DFT results

Q: What does r²SCAN give for an O atom (bonded to 1 In, 2 Ga and 1 Zn; 2.68 Å from the defect) at an O vacancy holding one H (charge +1; as H on metal; the missing O was bonded to 2 Ga; nearest metals Ga at 1.8 Å, Ga at 2.4 Å, Zn at 2.7 Å, Ga at 2.9 Å and Zn at 3.0 Å) in amorphous In-Ga-Zn oxide (In:Ga:Zn = 1:4:1) (remark: not checked against measurements; a learned potential made the glass; without the cell's charged background, about 0.2 eV higher per unit of positive charge; with the core hole its sign may differ)?
A: The initial-state O 1s binding-energy shift (relative to its element's mean in the defect-free film) is 0.13 eV and the initial-state O 1s binding-energy shift (relative to the same atom without the defect) is 0.10 eV.

Q: What does r²SCAN give for an O atom (bonded to 2 In and 1 Ga; 3.32 Å from the defect) at an O vacancy (charge 0; the missing O was bonded to 2 In and 1 Ga; nearest metals In at 1.7 Å, In at 1.9 Å, Ga at 2.0 Å, In at 3.6 Å and In at 3.8 Å) in a-InGaO (In:Ga = 2:1) (remark: not checked against measurements; a learned potential made the glass; with the core hole its sign may differ)?
A: The initial-state O 1s binding-energy shift (relative to its element's mean in the defect-free film) is -0.41 eV and the initial-state O 1s binding-energy shift (relative to the same atom without the defect) is -0.01 eV.